DFT results

formula & space group & theory & result \\
\hline
AlBSF$_4$ & P2$_1$/c & r²SCAN+rVV10 & magnetic moment per atom 0.00 μB/atom \\
TiTcO4 & P2/c & r²SCAN+U & ΔH$_f$ -2.50 eV/atom \\